Computed values

Formula	Space group	Theory	Remark	Result
tetragonal YCu2ScO2Se2	P4mm	r2SCAN with spin–orbit coupling	The undoped crystal's own electrons and holes change the coefficient by 10 μV/K or more up to 10¹⁸ per cm³ at 900 K, and the second set's often at heavier doping and lower temperature too. Those values hang on the gap, and on giving electrons and holes the same relaxation time. r2SCAN usually makes a gap too narrow. HSE06 gives these bands a gap of 2.10 eV	undoped Seebeck coefficient (600 K) 110 μV/K
rhombohedral La6CrO12	R-3	HSE06 with spin–orbit coupling	The holes are so heavy that they may hop rather than move in bands, which the calculation assumes	undoped Seebeck coefficient (a, 900 K) 914 μV/K; undoped Seebeck coefficient (c, 900 K) 720 μV/K
rhombohedral KPrTe2	R-3m	r2SCAN with spin–orbit coupling	-	undoped Seebeck coefficient (a, 600 K) 16 μV/K
hexagonal ZnWN2	P63/mmc	r2SCAN with spin–orbit coupling	The undoped crystal's own electrons and holes change the coefficient by 10 μV/K or more up to 10¹⁸ per cm³ at 600 K and up to 10¹⁹ at 900 K, and the second set's often at heavier doping and lower temperature too. Those values, of which some even have their sign reversed, hang on the gap, and on giving electrons and holes the same relaxation time. r2SCAN usually makes a gap too narrow. HSE06 gives these bands a gap of 0.95 eV	undoped Seebeck coefficient (a, 300 K) -126 μV/K
Ca3GaAs3	Pnma	r2SCAN with spin–orbit coupling	The undoped crystal's own electrons and holes change the coefficient by 10 μV/K or more up to 10¹⁹ per cm³ at 900 K, and the second set's often at heavier doping and lower temperature too. Those values hang on the gap, and on giving electrons and holes the same relaxation time. r2SCAN usually makes a gap too narrow. HSE06 gives these bands a gap of 0.95 eV	undoped Seebeck coefficient (a, 300 K) -366 μV/K; undoped Seebeck coefficient (b, 300 K) -371 μV/K
monoclinic CuTe2Br	P21/c	HSE06 with spin–orbit coupling	-	undoped Seebeck coefficient (third, 900 K) -8 μV/K
monoclinic Ba2Mg2Sb3	C2/m	r2SCAN with spin–orbit coupling	The undoped crystal's own electrons and holes change the coefficient by 10 μV/K or more up to 10¹⁸ per cm³ at 600 K and up to 10¹⁹ at 900 K, and the second set's often at heavier doping and lower temperature too. Those values hang on the gap, and on giving electrons and holes the same relaxation time. r2SCAN usually makes a gap too narrow. HSE06 gives these bands a gap of 0.68 eV	undoped Seebeck coefficient (second, 900 K) -26 μV/K
příbramite (CuSbSe2)	Pnma	r2SCAN with spin–orbit coupling	The undoped crystal's own electrons and holes change the coefficient by 10 μV/K or more up to 10¹⁸ per cm³ at 600 K and up to 10²⁰ at 900 K, and the second set's often at heavier doping and lower temperature too. Those values, of which some even have their sign reversed, hang on the gap, and on giving electrons and holes the same relaxation time. r2SCAN usually makes a gap too narrow	undoped Seebeck coefficient (300 K) -743 μV/K